Ge$_3$S$_5$Se in Cm, #8 | HSE06+D3(BJ) | theoretical E$_g$^dir 1.029 eV | hole conductivity effective mass (directional harmonic mean) 0.456 m₀ | Hill-averaged shear modulus G$_H$ 31.33 GPa | Young's modulus (Voigt–Reuss–Hill average) 77.07 GPa | Poisson's ratio (Hill) 0.230
Zr$_3$ScN in Pm$\bar{3}$m, #221 | DFT-HSE06 | mean density of states in a window of roughly ±0.2 eV centred on E$_F$ 0.709 states/eV per atom
V2MoFe in Fm-3m | MACE-MPA-0 (machine-learned potential) | aggregate compressional wave velocity V$_P$ 7.027 km/s | shear sound speed (polycrystalline) 3.354 km/s | Θ$_D$ (elastic) 474.6 K
AlScInN3 in P2/m | DFT-PBEsol | low-frequency dielectric constant 52
CdI2-type SiS2 in P-3m1, +2.25% uniaxial strain along [11-20] | B3LYP | theoretical E$_g$ 2.6 eV
Ga$_5$PdLa in P4/mmm, #123 | DFT-r2SCAN | heat of formation -0.5 eV per atom
Ba2TiTaO6 in P4/mmm | DFT-PBEsol | lowest ω$_{opt}$(Γ) (< 0 if imaginary) 97.83 cm⁻¹ | ab-plane electron-phonon resistivity at 300 K 15.57 μΩ-cm | phonon-limited electrical resistivity ρ$_c$ at 300 K 17.02 μΩ-cm | electron-phonon mass enhancement parameter λ 0.180 | mean free path of electrons at 300 K 13.63 nm
ZrScN$_2$ in R$\bar{3}$m, #166 | LAK (remark: doubtful: it includes the strain energy of another functional's geometry) | heat of formation -2.0 eV per atom